DFT-PBEsol predicts that Ga2GeSiO7 (Cm) has a density of 4.895 g/cm³, a mean distance to the nearest neighbour of 1.733 Å, a lattice constant a of 6.162 Å, a lattice constant b of 8.246 Å, a lattice constant c of 4.842 Å and a β of the conventional cell of 103.8 °. DFT-PBEsol predicts that MnO (Pmc21) has a density of 4.831 g/cm³, a mean distance to the nearest neighbour of 1.987 Å, a lattice constant a of 3.332 Å, a lattice constant b of 5.314 Å and a mean distance from the O site to its 4 nearest neighbours of 2.001 Å. In the lab, MnO (manganosite, Fm-3m) shows a density of 5.364 g/cm³. DFT-PBEsol predicts that rock-salt SiC ((001) in-plane biaxial strain of +1%) has a density of 4.002 g/cm³, a mean distance to the nearest neighbour of 2.002 Å, a shortest distance from C to its first shell of neighbours of 2.002 Å, a longest distance from C to its first shell of neighbours of 2.039 Å and a strain normal to the (001) plane of -0.839 %. When unstrained SiC (phase not stated) is measured, the density is 3.21 g/cm³ (pore-free). DFT-PBE gives Ru2CoNi (P4/mmm) a density of 10.60 g/cm³, a mean distance to the nearest neighbour of 2.533 Å, a lattice constant a of 3.020 Å and a mean distance from the Ru site to its 14 nearest neighbours of 2.706 Å.